Simulation summary

DFT-PBEsol run on ScTeI, Bi substituting for Te (Bi_Te) in a sheet, substitution level 1/12 (remark: doubtful) finished: electron work function = 5.15 eV
DFT (LDA) run on BaCoSi2 [Pmmn], (100) surface, 3.9 Å film finished: electron work function = 2.19 eV
DFT-PBEsol run on orthorhombic Mn3Si [Pmmn, No. 59], (100) surface plane, thickness t = 4.1 Å (remark: doubtful) finished: electron work function = 4.79 eV
MS-B86bl run on tetragonal NbIr4Al5 [P4/mmm, No. 123], (101) surface plane, thickness t = 8.7 Å finished: electron work function = 4.16 eV
BEEF-vdW run on monoclinic Sc3Hf2NbN6 [C2/m, No. 12], (010) surface plane, thickness t = 14.1 Å finished: electron work function = 3.25 eV
DFT-HSE06 run on cubic TiRuRhAl [F-43m, No. 216], (110) surface plane, thickness t = 4.3 Å finished: electron work function = 4.59 eV
DFT-PBEsol run on tetragonal Ni5Ga2Sb [I4/mmm, No. 139], (100) surface plane, thickness t = 7.5 Å finished: electron work function = 4.66 eV
DFT-HSE06 run on SrAu2Ge2 [P4/nmm], (110) surface, 6.7 Å film finished: electron work function = 3.94 eV